| formula | space group | case | theory | remark | result |
|---|---|---|---|---|---|
| beta-silicon nitride | No. 176 | phosphorus–oxygen complex (P$_{Si}$–O$_{i}$), spin state with total moment 1 μB for defect charge -2 and 0 μB for defect charge -3, metastable form of the defect at charge -2 | DFT-r2SCAN | it has rearranged away from the named sites; one charge is never the lowest (negative U); such energies were too low in their lab check | vertical luminescence energy for conduction-band electron capture, initial defect charge -2 1.07 eV; vertical optical transition energy for electron ionization at q = -3 3.39 eV; vertical transition energy for radiative hole capture, initial charge state -3 1.59 eV; vertical optical transition energy for hole ionization at q = -2 3.92 eV |
| OH on the clean TiO$_2$-terminated tetragonal SrTiO$_3$(001) surface | - | intact molecule, surface coverage 0.83 nm^-2 | rev-vdW-DF2//r2SCAN+rVV10 | not checked against measurements; a self-trapped state could be lower; the gap nearly closes, so it's sensitive to the cell and method; the real surface's reconstruction is left out | adsorbate binding energy E$_b$ (more negative = stronger binding) -2.39 eV |
| (0001) face of wurtzite-structure ZnO after hydroxylation, carrying 5.6 OH bridges per nm² | - | surface Zn atom (bonded to H and 3 O; 1.1 Å below the adsorbate-free surface's top heavy atom) beside intact adsorbed SiH4, θ = 0.92 nm⁻² | HSE06 ΔSCF on r2SCAN+rVV10 geometries | its lab check passed, but had no case like this; the slab has an unscreened polarization field; the slab's own field lowers the top's lines by roughly 0.2 eV against the substrate's; at best metastable, as a reacted form is lower; a bond of the surface opens | ΔBE(Zn 2p3/2) vs. the substrate peak 0.23 eV |
| cubic magnesium oxide (MgO) | No. 225 | lithium–titanium complex (Li$_{Mg}$–Ti$_{Mg}$), charge 0, spin 1/2, about Cs symmetry, nucleus: Ti with 6 O at 1.97 to 2.13 Å, part of the defect and with the most spin | DFT-HSE06 | transition-metal guests' couplings missed their lab check; much of the isotropic part may be the PAW potential's error; the orbital term is left out, and may be large | A$_{iso}$(⁴⁷Ti) 44.0 MHz |
| elementary step W(CH$_3$)$_6$* → W(CH$_3$)$_5$* + CH$_3$* on the Si-terminated tetragonal WSi$_2$(112) slab bearing 14.5 additional Si adatoms per nm² | - | supercell area of 1.24 nm² | harmonic transition-state theory on optB88-vdW//rev-vdW-DF2 | the same calculation in rev-vdW-DF2 missed its lab check on clean surfaces' barriers; the search may have missed a lower arrangement of the layer; may be too fast, as any rise to the separated fragments isn't counted | log₁₀ of the surface reaction probability per collision from the gas phase at 300 °C -3.6 |
| In atom dissolved interstitially in amorphous La$_2$O$_3$ | - | E$_F$ at midgap | DFT-r2SCAN | not checked against measurements; a learned potential made the glass | most stable charge state 1 e |
| 4H-SiC | P63mc | Si on C's site next to vanadium (V, which isn't a vacancy) on Si's site, 4H polytype, charge 0, spin 1/2, on the quasi-cubic site of C and the quasi-cubic site of Si, about C1 symmetry, nucleus: Si with 4 C at 1.86 to 1.94 Å, 2.68 Å from the atom with the most spin | PBEsol on HSE06 geometries | the isotropic part lacks core polarization | Si-29 contact hyperfine constant -32.7 MHz; ²⁹Si dipolar hyperfine coupling T (A∥ = a$_{iso}$ + 2T) -0.86 MHz |
| the reaction Ru(cymene)(chd)* → Ru(cyclo[C(C(CH3)2)CHCHC(CH3)CHCH])(chd)* + H* on Ru(10-11) | - | chd: 1,3-cyclohexadiene, cymene: p-cymene | r2SCAN+rVV10//rev-vdW-DF2 | this method puts whole depositions too far uphill; an adsorbate's ring lies on the surface, and has nearly left its metal | reaction energy at infinite separation of the adsorbed species -3.94 eV |
| Cl substituting for Rh at the Σ3 (111)[1-10] symmetric tilt grain boundary in CsCl-type RhAl | - | substituting on the most open Rh site, one solute atom per 0.61 nm² | DFT-r2SCAN | not checked against measurements | energy of the segregated solute minus that of the solute on a substitutional site in bulk RhAl -1.36 eV |
| amorphous In-Ga-Zn-O (In:Ga:Zn = 3:1:1) | - | In atom (with a share of the trapped electrons; neighbours O at 2.08, 2.11 and 2.14 Å; nearest metal In at 2.76 Å; 1.56 Å from the defect) at an O vacancy with one H 3.6 Å away (charge -1; as H on metal; the missing O was bonded to 2 In and 1 Zn; the metals nearest to the vacant site are In at 1.6 Å, In at 2.1 Å, In at 2.2 Å, Zn at 2.6 Å and Zn at 3.1 Å) | LAK ΔSCF on r2SCAN geometries | not checked against measurements; a learned potential made the glass; it may ionize in a larger cell; metals trap two of the electrons, and in HSE06 such forms are almost never as stable as charge +1; without the cell's charged background, about 0.2 eV higher per unit of positive charge | E$_B$(In 3d) − ⟨E$_B$(In 3d, defect-free film)⟩ -0.66 eV |
| isolated P adatom on the bare GaN(10-10) surface | - | - | DFT-PBEsol | not checked against measurements | adatom adsorption energy, E$_{ads}$ = E(slab+atom) − E(slab) − E(atom) -3.049 eV |
| zinc blende gallium phosphide | No. 216 | tin replacing phosphorus, μ$_{tot}$(q = +1) = 2 μB, μ$_{tot}$(q = 0) = 1 μB | DFT-r2SCAN | the spin is unsure; from an extrapolated curve; such values missed their lab check | E$_{rel}$ (q = +1, from the q = 0 geometry) 0.12 eV; electron–phonon coupling strength (Huang–Rhys factor) in charge state +1, from the geometry of charge state 0 5.8 |
| rutile TiO2 | P42/mnm | Re on Ti's site, charge 0, spin 3/2, about D2h symmetry, nucleus: Ti with 6 O at 1.92 to 2.00 Å, 2.99 Å from the atom with the most spin, mean of 2 alike | DFT-HSE06 | hardly checked against measurements for such a metal; the orbital term is left out, and may be large | ⁴⁷Ti anisotropic hyperfine coupling b (A∥ = a + 2b) 0.09 MHz |
| GeSe$_2$ (amorphous) | - | reaction Ge-Se + HCl → Ge-Cl + H-Se of one molecule with one Ge-Se bond, transition state for attack on a representative 2.38 Å Ge–Se bond, attacked Ge coordinated by 4 Se, leaving Se by 2 Ge at 80° to that bond | r2SCAN+rVV10 | a learned potential made the glass; the highest of 2 saddles | Bader charge on Ge at the site of attack 1.09 e; AIM charge on the departing selenium atom -0.24 e; net atomic charge of the molecule's Cl from Bader analysis -0.62 e; partial charge (Bader) on the transferred H 0.12 e |
| a shorted capacitor of tetragonal (P42/nmc) Hf0.5Zr0.5O2 (100) between Ni(001) electrodes | - | 8 cation planes thick, ordered alloy, clamped to the polar phase's lattice, pseudocubic indices, fourfold axis in the plane along the polar phase's long axis, fcc Ni strained to fit the film, abrupt single-domain model | RPBE on r2SCAN+rVV10 geometries | the same calculation in HSE06 missed its lab check | n-type Schottky barrier height Φ$_{Bn}$ (mean of the two interfaces) 1.07 eV; E$_F$ − E$_{VBM}$ (mean of both interfaces) 3.30 eV |
| α-cristobalite SiO2(101) with 4.9 NH2 per nm² | - | reaction N-H* + GaMe3 → N-GaMe2* + CH4 (first ligand exchange), 1.63 nm² cell | transition-state theory on HSE06-D3(BJ)//r2SCAN+rVV10 with a CCSD(T) cluster correction | r2SCAN+rVV10 missed its lab check on barriers; the surface is metastable, as it has a lower form | log10(r/s⁻¹) per free site from the gas at 1 Torr and 200 °C -4.0; log10(r/s⁻¹) per free site from the gas at 1 Torr and 300 °C -3.3; log10(r/s⁻¹) per free site from the gas at 1 Torr and 400 °C -2.7; log10 k for the surface reaction of the adsorbed reactant (k in s⁻¹, 100 °C) -7.7; log10 k for the surface reaction of the adsorbed reactant (k in s⁻¹, 200 °C) -3.4; log10 k for the surface reaction of the adsorbed reactant (k in s⁻¹, 300 °C) -0.6 |
| F-43m AlP host with selenium incorporated at 3.12% of the phosphorus lattice positions (7.6×10²⁰ cm⁻³) | - | periodic charge-neutral doping, pristine r2SCAN lattice constants, SOC not included | HSE06 on r2SCAN geometries | this method missed its lab check | m*$_e$,opt of the undoped host in the RBA at matched carrier density 0.408 m₀; bare plasma energy for the same number of electrons in the rigid bands of the undoped host 1.60 eV |
| (10-10)-oriented LaCl$_3$ surface | - | reaction La(acnac)* + Cl* + Hacnac(g) → La(acnac)2* + HCl(g) (acnac = 4-iminopent-2-en-2-olate) at a top La atom (originally bonded to 8 Cl), 1.96 nm² supercell | HSE06-D3(BJ)//r2SCAN+rVV10 | not checked against measurements | reaction energy of the ligand's uptake 0.04 eV |
| zinc-blende ZnS(110) with a monolayer of H$_2$S (one per top-layer Zn) that is one-third dissociated to SH and H | - | C atom (in C6H7N; bonded to H and 2 C; one of 5 alike) of reacted aniline (bonded to the surface, from which H2S came loose), θ = 0.82 nm⁻² | PBEsol ΔSCF on r2SCAN+rVV10 geometries | its lab check passed, but had no case like this; the surface is metastable, as it has a lower form; other products may be lower | C 1s binding energy (referenced to the vacuum level of the adsorbate-free surface, calibrated to one measured line) 289.42 eV |
| step SiH$_3$CH$_3$* → SiH$_2$CH$_3$* + H* on Cp-precovered NiSi(111) (Ni/Si termination, 1.9 Cp nm⁻²) | - | supercell area of 1.54 nm² | rev-vdW-DF2 | this method missed its lab check on clean surfaces' barriers | activation barrier for the back reaction starting from separately adsorbed products 1.42 eV |
| Si-N bond-breaking reaction in wet etching of silicon nitride by aqueous H$_3$PO$_4$ plus H$_3$O⁺ (cluster model Si(NH$_2$)$_2$(OH)-N(SiH$_3$)$_2$) | - | 3 additional explicit water molecules, 1 M preassociated etchant, associative pathway | LC-ωPBE-D3(BJ)/SMD//B3LYP-D4 | this method missed its lab check; in ωB97M-V/SMD it lies below a neighboring minimum, so is no barrier from that side | free energy of the Si–O bond-forming transition state TS1 relative to the isolated reactants at 25 °C -16.9 kJ/mol |
| Si(001)-(2×1):Cl | - | reaction P(SiH3)3(g) + Cl* → P(SiH3)2* + SiH3Cl(g) (exchange with a surface group; the two bonds swap partners) at a surface Si atom, cell area 2.36 nm² | transition-state theory on HSE06-D3(BJ)//r2SCAN+rVV10 with a CCSD(T) cluster correction | not checked against measurements | log10 k for the surface reaction of the adsorbed reactant (k in s⁻¹, 800 °C) 2.9; log10 k for the surface reaction of the adsorbed reactant (k in s⁻¹, 1000 °C) 3.9 |
| a Si vacancy with added H near the interface of Si2N2O on Si(001) | - | 3.5 Å into the Si from interface 1 | DFT-HSE06 | one site in one model; shallow levels aren't counted; a broken-symmetry spin state | stable charge state q for E$_F$ = E$_V$ (Si) 1 e; defect charge state with the Fermi level at the Si conduction band edge -2 e |
| In-Zn-O in the amorphous phase (In:Zn at. ratio 1:1) | - | In atom (bonded to 5 O; 2.74 Å from the defect) at interstitial H (charge +1; as a hydroxyl; nearest metals Zn at 2.5 Å, Zn at 2.5 Å, In at 2.7 Å, In at 3.0 Å and In at 3.0 Å) | LAK on r2SCAN geometries | such values missed their lab check, which had only other elements; a learned potential made the glass | QCC C_Q for In-115 260 MHz |
| In-Zn-O in the amorphous phase (In:Zn at. ratio 5:1) | - | In atom (bonded to 6 O at 2.11 to 2.30 Å), quenched structure 4, no defects | r2SCAN with semicore states | such values missed their lab check, which had only other elements; a learned potential made the glass | QCC C_Q for In-115 216 MHz |
| clean Rh(111) single-crystal surface | - | ordered monolayer of the carboxylic acid C3H6O2 (R-COOH → RCOO* + ½ H2, R = ethyl), surface density 4.02 molecules per nm², 1 in each cell | optB88-vdW on rev-vdW-DF2 geometries | not checked against measurements | monolayer formation energy per molecule from the uncoated substrate and the vapor (negative values favorable) -1.17 eV |
| HfO$_2$ (amorphous) | - | reaction Hf-O + H2S → Hf-SH + H-O of one molecule with one Hf-O bond, saddle-point configuration, one Hf–O bond (2.12 Å) picked for low saddle-point energy, attacked Hf bound to 7 O, leaving O shared by 3 Hf, angles of 103° and 141° with this bond | r2SCAN+rVV10 | a learned potential made the glass; other bonds change too; the attacked bond doesn't fully break; a higher saddle may lie on the way | Bader charge on Hf at the site of attack 2.58 e; AIM charge on the departing oxygen atom -1.31 e; net atomic charge of the molecule's S from Bader analysis -0.50 e; partial charge (Bader) on the transferred H 0.36 e |
| reaction MoH2(EtCp)2* + H* → MoH(EtCp)2* + H2* on Mo(110) precovered with 9.1 H per nm² | - | supercell area of 1.75 nm² | optB88-vdW//rev-vdW-DF2 | the same calculation in rev-vdW-DF2 missed its lab check on clean surfaces' barriers; an adsorbate's ring lies on the surface, and has nearly left its metal; the barrier may be too high, as the path starts above the reactants' lowest state | activation barrier with respect to the separately adsorbed reactants 2.33 eV |
| H-covered AlN(0001)-2×2 with N adatoms | - | reaction B(C2H5)3(g) + H* → B(C2H5)2* + C2H6(g) (exchange with a surface group; the molecule's C atom bonds to the surface group's H atom, and the rest of the molecule stays on the surface) at a surface N adatom, cell area 1.00 nm² | r2SCAN+rVV10 | - | post-step minus pre-step surface dipole moment per cell (outward positive, any released gas excluded) -0.07 e Å |
| (100)-oriented HfF$_4$ surface | - | ligand transfer F* + SiI4 → I* + SiFI3, which hands I to a top Hf atom (originally bonded to 6 F), 1.52 nm² supercell | transition-state theory on r2SCAN+rVV10 | this method missed its lab check on barriers | log10(rate/s⁻¹) per free site, from the gas at 1 Torr and 150 °C -4.0; log10(rate/s⁻¹) per free site, from the gas at 1 Torr and 250 °C -3.5; log10(rate/s⁻¹) per free site, from the gas at 1 Torr and 350 °C -3.0; log10 k (k in s⁻¹) at 150 °C, starting from the adsorbed state 1.4; log10 k (k in s⁻¹) at 250 °C, starting from the adsorbed state 3.4; log10 k (k in s⁻¹) at 350 °C, starting from the adsorbed state 4.8 |
| alpha-Al2O3 | R-3c | F on O's site next to Zn on Al's site, charge +1, spin 1/2, about C1 symmetry | DD-PBE0 on HSE06 geometries | - | integrated spin density summed over all Al sites -0.02 electrons; integrated spin density summed over all F sites 0.00 electrons; integrated spin density summed over all O sites 1.01 electrons; integrated spin density summed over all Zn sites 0.02 electrons |
| amorphous In-Ga-Zn-O (In:Ga:Zn = 2:3:1) | - | In atom (bonded to 5 O; 3.96 Å from the defect) at an O vacancy (charge 0; the missing O was bonded to 1 In and 2 Ga; nearest metals Ga at 1.6 Å, Ga at 1.6 Å, In at 2.3 Å, Ga at 3.5 Å and Ga at 3.8 Å) | DFT-r2SCAN | not checked against measurements; a learned potential made the glass; with the core hole its sign may differ | initial-state In 1s core-level binding energy shift relative to the In average in the defect-free film -0.03 eV; initial-state chemical shift of the In 1s XPS binding energy from the same atom's defect-free value -0.02 eV |